Calculated properties

## amorphous MgAl2O4, reaction Mg-O + HF → Mg-F + H-O of one molecule with one Mg-O bond, at one 1.96 Å bond picked for a low transition state, with the attacked Mg bonded to 5 O, and the leaving O to 2 Al and 1 Mg at angles of 109° and 133° to the bond, at the transition state
r²SCAN+rVV10 results
remark: a learned potential made the glass; other bonds change too; the attacked bond doesn't fully break
net atomic charge on the attacked Mg (Bader): 1.70 e
QTAIM charge of the leaving O atom: -1.60 e
Bader charge on the F atom of the molecule: -0.83 e
Bader charge on the transferred H atom: 0.70 e